Calculated properties

a single Mo adatom on Co(0001) with Ge in a quarter of its top layer; RPBE (remark: functionals disagree on its spin; the added element's arrangement is assumed); nearest-neighbour distance to Co at the saddle point for the most facile hop 2.11 Å; transition-state height above the clean surface's topmost atom, for the lowest-barrier hop 1.38 Å; Bader charge at the transition state for the most favourable hop 0.33 e; adatom spin moment magnitude (Hirshfeld) at the lowest-barrier hopping saddle point 0.43 μB